Simulation summary

Calculations on monoclinic O5SSr2 (space group C2/m, monoclinic) with DFT-r2SCAN yield a b-axis electron effective mass of 0.49 m₀, an effective mass mn* for electrons 13° away from [101] of 0.56 m₀ and a conduction-band effective mass at 22° from the c axis of 0.60 m₀.